Computed values

NiNbSi in Pnma, #62, r2SCAN structure, axes b < a < c by hybrid DFT (HSE06) → ρ₀λ product along a (constant mean free path approximation) 13.7 ×10⁻¹⁶ Ω m², b-axis ρ₀λ figure of merit in the constant-mean-free-path approximation 28.7 ×10⁻¹⁶ Ω m², (ρ₀λ)_c, constant mean free path 20.1 ×10⁻¹⁶ Ω m², ρ·λ (constant-MFP model, with ρ taken as 3/Tr σ) 19.0 ×10⁻¹⁶ Ω m²